Calculated properties

Within DFT-r2SCAN, Cd3 Mg1 Te4 [I-42m, No. 121] (ε_biax = +1.5% in the (110) plane) is found to have a hole mass (harmonic mean over directions) of 0.286 m_e, an energy relative to the unstrained cell of 2.931 meV/atom and a mean in-plane stress, positive in tension of 0.974 GPa. Ca2 O4 Sn1 [Pbam, No. 55] (ε_biax = +1.5% in the (010) plane) was studied in DFT-r2SCAN (remark: doubtful), where its hole mass (harmonic mean over directions) equals 2.004 m_e.